First-principles data

| formula | case | functional | remark | ¹⁷O QCC (C_Q) [MHz] | EFG asymmetry parameter η |
|---|---|---|---|---|---|
| reduced-density amorphous InGaZnO4 (ρ = 5.53 g cm⁻³) | O atom (bonded to 1 In, 1 Ga and 1 Zn; 3.02 Å from the defect) at interstitial H (charge -1; as a hydroxyl; nearest metals Ga at 2.3 Å, Zn at 2.4 Å, Zn at 2.7 Å, Ga at 2.8 Å and In at 2.9 Å) | r²SCAN | such values missed their lab check; a learned potential made the glass; metals trap two of the electrons, and in HSE06 such forms are almost never as stable as charge +1 | -5.65 | 0.60 |